Calculated properties

With r²SCAN, we obtain for Ti10CdIn in C2/m, #12 (ε_[100] = -3%, uniaxial) a unit-cell parameter a of 8.107 Å, a unit-cell edge length b of 8.372 Å, a lattice constant c of 6.561 Å, a volumetric mass density of 5.535 g/cm3, a mean NN distance of 2.853 Å and a distance from cadmium to the closest atom in its first coordination shell of 2.913 Å.
With PBEsol, we obtain for Sr2AsI in R-3m a maximum phonon frequency at Γ (simulation cell) of 162.7 cm-1.
With PBEsol, we obtain for Mg5Zn2O7 in I4/mmm (at 5 GPa) a theoretical lowest direct band-gap energy E_dir of 3.633 eV.
With PET-OMAD-S (machine-learned potential), we obtain for In2GaAlO6 in P-6m2, #187 ((0001)-plane biaxial strain: +0.8%) a strain energy Es of 1.392 meV/atom and an average of the two in-plane principal stresses (tension taken as positive) of 2.431 GPa.
Calculations on Hf3ZrN2S2 in P3m1 with MACE-MPA-0 (machine-learned potential) yield a lowest q = 0 optical phonon frequency ν_opt (minus sign if imaginary) of 62.05 cm-1.
With PBEsol, we obtain for Rb4H4TeS3 in Cm a lowest q = 0 optical phonon frequency ν_opt (minus sign if imaginary) of 29.57 cm-1.
Calculations on KSnO3 in P4mm with SevenNet-0 (machine-learned potential) (remark: without LO-TO splitting) yield a highest-frequency Γ mode without LO–TO splitting of 555 cm-1.
Calculations on Hg4SSe2Te in Pmm2, #25 with PBEsol yield a volume per atom of 29.3 A^3/atom.
Calculations on Ta4CuIrAl4 in Amm2, #38 with PBEsol yield a Debye temperature ΘD from the average sound velocity of 346.9 K.
Calculations on Ti3Fe2Zn in P4/mmm, #123 (external pressure of 7.5 GPa) with HSEsol yield a volume per atom of 12.6 A^3/atom.
Calculations on Al3NPAs in P3m1, #156 with PBEsol yield a theoretical band-gap energy of 0.00 eV.
Calculations on TiGeAs in I4mm, #107 with HSE06 yield a density of states within about 0.2 eV of the Fermi energy of 0.262 states/eV per atom, an average Fermi velocity of 7.892 10⁵ m/s, a VRH shear modulus G of 114.9 GPa, a Young's modulus (Voigt–Reuss–Hill average) of 261.5 GPa, a c11 of 240.1 GPa and a c12 of 77.37 GPa.